{"formula": "CuAl3P2Se2", "sg": "P-4m2, No. 115", "case": "missing P atom (VP), growth conditions giving the lowest defect formation energy", "xc": "r²SCAN with HSE06 band edges", "remark": "further charges may be stable", "charge-state +1 formation energy (EF at the VB maximum) [eV]": 3.19, "charge-state 0 formation energy (EF at the VB maximum) [eV]": 4.25, "charge-state -1 formation energy (EF at the VB maximum) [eV]": 5.20, "charge-state -2 formation energy (EF at the VB maximum) [eV]": 7.23, "charge-state -3 formation energy (EF at the VB maximum) [eV]": 9.25}
{"formula": "4H-SiC", "case": "complex of a vanadium dopant on a Si site and H in an interstitial position", "xc": "HSE06", "remark": "shallow levels aren't counted", "highest thermodynamically stable charge state [e]": 2, "most negative thermodynamically stable charge state [e]": -2}
{"formula": "MgGa2Se2S2", "sg": "R-3m, No. 166", "case": "Zn dopant on a Ga site (ZnGa), growth conditions giving the lowest defect formation energy", "xc": "r²SCAN+rVV10 with HSE06 band edges", "defect formation energy E^f for a mid-gap Fermi level [eV]": 0.31}
{"formula": "YNi2Si", "sg": "Pnma", "case": "dilute Rh solute", "xc": "r²SCAN", "remark": "it replaces Ni", "ΔH_soln (at solute saturation) [eV]": 0.22, "volume change ΔV [Å³ per solute atom]": 4.0}
{"formula": "MgSn2O3", "sg": "Pnma", "case": "(100) surface, ending in O over MgSn and Sn", "xc": "r²SCAN", "specific surface energy [J m⁻²]": 0.58}
{"formula": "Zn2SnSiAs4", "sg": "I-4, No. 82", "case": "Sn on the Zn site (SnZn), site 2a: 0 0 0", "xc": "r²SCAN with HSE06 band edges", "number of singly occupied orbitals in the +2 charge state": 0.00, "number of singly occupied orbitals in the +1 charge state": 1, "number of singly occupied orbitals in the 0 charge state": 0.00}
{"formula": "Sr2ZnMoO6", "sg": "I4/m", "case": "Mo vacancy", "xc": "r²SCAN with HSE06 band edges", "PL FWHM (300 K, hole capture, initial charge -2) [eV]": 0.42}
{"formula": "MgCd2ZnTe4", "sg": "I-4", "case": "Al on Mg's site, in the growth that favours it most", "xc": "r²SCAN+rVV10 with HSE06 band edges", "defect formation energy E^f for a mid-gap Fermi level [eV]": -0.04}
{"formula": "(20-1)-oriented Sn2TeSe6 surface", "sg": "C2/m, No. 12", "case": "top layer 3 Se, then Sn2Te, from the bulk band edges", "xc": "HSE06", "ionisation energy [eV]": 5.74}
{"formula": "BN", "sg": "F-43m", "case": "S on N's site next to a vacancy of B", "xc": "PBE0", "remark": "v_B(-3) may not be converged", "pair binding energy (> 0 is attractive) for (S_N-v_B)^2- from S_N^+ + v_B^3- [eV]": 4.39}
{"formula": "LiSrBi", "sg": "Pnma", "case": "(001) surface, ending in Sr over Bi", "xc": "r²SCAN+rVV10", "specific surface energy [J m⁻²]": 0.77}
{"formula": "Mg2Al4Si5O18", "sg": "Cccm, No. 66", "case": "Al on the Si site (AlSi), site 4a: 0 0 0.25", "xc": "DD-RSH-CAM", "remark": "further charges may be stable", "E(0/−) - E_VBM [eV]": 3.60, "E_CBM - E(0/−) [eV]": 6.29}